Crystal	Space group	System	Method	Ionisation energy [eV]	expt.
NaCaAlF6	P321	(10-10) surface, ending in F over F, F and Ca, from the bulk band edges	DFT-r2SCAN	9.86	-
N2Se2Sn (001)	C2/m, #12	top layer Se, then Sn, from the bulk band edges	DFT-HSE06	6.54	-
Cd2MgO3 (310)	Cmc21, #36	top layer O, then MgCd2O2, from the bulk band edges	DFT-HSE06	6.65	-
anatase TiO2	I41/amd	(100) surface, ending in TiO2 over TiO2, from the bulk band edges	DFT-HSE06	8.25	TiO2 (anatase, I41/amd): ionisation energy = 7.3 eV (valence band maximum relative to vacuum)